DFT results

We ran HSE06 on chalcopyrite CuBSe$_{2}$ (space group I$\bar{4}$2d) (+1% (100) biaxial strain) and found that its computed E$_{g}$ is 2.5 eV.

We ran HSE06+D3 on CO2 (space group Pa-3) and found that its computed E$_{g}$ is 8.6 eV.

When NaAlTe2 (space group P-3m1) is calculated with DD-r2SCANH, the computed E$_{g}$ is 1.5 eV.

We ran HSE06 on ordered In$_{0.75}$Al$_{0.125}$Ga$_{0.125}$P (space group Amm2) and found that its computed E$_{g}$ is 1.8 eV.

When CdCrF$_{6}$ (space group R$\bar{3}$) is calculated with r2SCANh, the computed E$_{g}$ is 2.2 eV.

We ran HSE06 on Ta$_{5}$Al (space group C2/m) (under an applied pressure of 3 GPa) and found that its computed E$_{g}$ is 0.0 eV.

When Co$_{5}$In$_{2}$Ni (space group R3m) (+2% biaxial strain parallel to (10$\bar{1}$0), zero out-of-plane strain) is calculated with r2SCAN, the computed E$_{g}$ is 0.0 eV.

In experiments on unstrained As2S3 (amorphous), the band gap is 2.4 eV. When As2S3 (space group P-1) (-1% biaxial strain in the (001) plane) is calculated with r2SCAN+D3(BJ), the computed E$_{g}$ is 2.1 eV.

When C$_{18}$H$_{12}$AgS$_{12}$ (space group P$\bar{1}$) is calculated with LDA, the computed E$_{g}$ is 0.0 eV.

When TaAs$_{2}$ (space group C2/m) (+3% [010] uniaxial strain, lateral dimensions fixed) is calculated with HSE06, the computed E$_{g}$ is 0.0 eV.

We ran HSEsol on AlZr4In5 (space group P4/mmm) and found that its computed E$_{g}$ is 0.0 eV.

We ran WC on AgSnSb (space group P3m1) (+1% biaxial strain parallel to (0001), zero out-of-plane strain) and found that its computed E$_{g}$ is 0.0 eV.

When Na4SeO5 (space group I4) is calculated with HSE06, the computed E$_{g}$ is 3.4 eV.

We ran HSE06+D3 on orthorhombic SiS$_{2}$ (space group Ibam) (-4.5% biaxial strain parallel to (010), zero out-of-plane strain) and found that its computed E$_{g}$ is 3.8 eV.

Experiment gives Mg3N2 (anti-bixbyite, Ia-3) a band gap of 2.8 eV. We ran PBEsol+D3(BJ) on Mg3N2 (space group P63/mmc) and found that its computed E$_{g}$ is 1.5 eV.

When NdPt2SiGe (space group I4mm) is calculated with PBEsol, the computed E$_{g}$ is 0.0 eV.

We ran HSE06+D3 on SOCl$_{2}$ (space group P2$_{1}$/c) (under an applied pressure of 4 GPa) and found that its computed E$_{g}$ is 4.9 eV.

When InB$_{7}$P$_{6}$As$_{2}$ (space group P3m1) (+1.6% biaxial strain parallel to (0001), zero out-of-plane strain) is calculated with HSE06+D3(BJ), the computed E$_{g}$ is 0.0 eV.

When ordered Al$_{2}$SiSe$_{0.5}$S$_{0.5}$ (space group C2) is calculated with WC, the computed E$_{g}$ is 1.0 eV.

When CoCu$_{7}$ (space group Fm$\bar{3}$m) is calculated with HSE06 (remark: not the ground state), the computed E$_{g}$ is 0.0 eV.

When ordered V$_{2}$CSn$_{0.5}$Ge$_{0.5}$ (space group P$\bar{6}$m2) is calculated with LDA, the computed E$_{g}$ is 0.0 eV.

We ran HISS on ReMoPAs$_{3}$ (space group Cm) and found that its computed E$_{g}$ is 0.0 eV.

When GaAs$_{5}$ (space group Cc) (under an applied pressure of 4 GPa) is calculated with HSE12s, the computed E$_{g}$ is 0.0 eV.

We ran rev-vdW-DF2 on ordered PtS$_{0.75}$Se$_{0.25}$Te (space group P3m1) and found that its computed E$_{g}$ is 0.0 eV.